Calculated properties

- fourfold vacancy beside Ti in HfO2 at Δμ(O) = −4 eV: HSE structural relaxation energy associated with the first electron 1.10 eV, optical trap depth of the first electron 3.52 eV